First-principles data

Task: estimate the r2SCAN+rVV10 result for a (010)-oriented surface of F8 Ni2 Sr1 Zn1 in Cmmm (10.5 Å thick film).
Answer: largest spin moment on one atom 1.757 μB

Q: What does mBEEF give for a (11-20)-oriented surface of O6 Os1 Ru1 Sr1 in P312 (5.3 Å thick film)?
A: The largest spin moment on one atom is 0.401 μB.

Q: What does PBEsol+SOC give for Gd at the Y position (14-fold site) in C1 Te1 Y3 in Cmcm (site fraction 1/18)?
A: The largest spin moment on one atom is 6.851 μB and the largest orbital moment on one atom, in size is 0.025 μB.

Q: What does AK13 give for P at the S position (next to 1 Ca and 5 Sr) in ordered Sr0.75Ca0.25S in Cmmm (site fraction 1/16) (remark: doubtful: differences from other cells or methods may come from unequal k-meshes, smearings or other settings)?
A: The largest spin moment on one atom is 0.348 μB.

Task: estimate the OFR2 result for AmCl3 in P63/m.
Answer: largest spin moment on one atom 6.015 μB

Q: What does HSE03 give for the (11-20) surface of CrTiHfN3 in P3m1 (9.2 Å film) (remark: not the ground state)?
A: The largest spin moment on one atom is 2.607 μB.

Task: estimate the DFT (r2SCAN) result for a (11-20)-oriented surface of F6 Fr1 Os1 in R-3 (8.1 Å thick film).
Answer: largest spin moment on one atom 1.658 μB

Task: estimate the TASK result for a two-dimensional structure of Br4 Cr1 Li1 in P2/m (3-layer slab).
Answer: largest spin moment on one atom 3.355 μB

Q: What does SCAN+rVV10 give for Sr2CoReO6 in P21/c (remark: not the ground state; doubtful)?
A: The largest spin moment on one atom is 2.440 μB.

Q: What does DFT-PBEsol give for a (100)-oriented surface of F6 Fe1 Y1 in C2/m (13.1 Å thick film)?
A: The largest spin moment on one atom is 4.046 μB.

Task: estimate the vdW-DF2 result for Gd1 K1 Na1 O5 Ta1 in P4/nmm.
Answer: largest spin moment on one atom 6.747 μB

Task: estimate the DFT-PBEsol result for the (11-20) surface of PrAlH6 in R-3m (9.4 Å film).
Answer: largest spin moment on one atom 1.855 μB

Task: estimate the DFT (r2SCAN) result for β-thulium pyrosilicate (remark: not the ground state).
Answer: largest spin moment on one atom 1.951 μB

Q: What does DFT (r2SCAN) give for La2 Li1 O6 Re1 in P2_1/c (remark: doubtful: differences from other cells or methods may come from unequal k-meshes, smearings or other settings)?
A: The largest spin moment on one atom is 1.033 μB.

Q: What does LAK give for MnB2TiO6 in R-3?
A: The largest spin moment on one atom is 4.545 μB.

Task: estimate the hybrid DFT (HSE06) result for the (0001) surface of FePt3 in P63/mmc (8.9 Å film).
Answer: largest spin moment on one atom 3.811 μB